First-principles data

crystal  system  functional  remark  Sr–Si distance to the 4 nearest Si neighbors [Å]
3C-carborundum  substitutional Sr on the C site, charge state +4  GGA-PBEsol  from a small supercell, whose images affect the defect strongly  2.68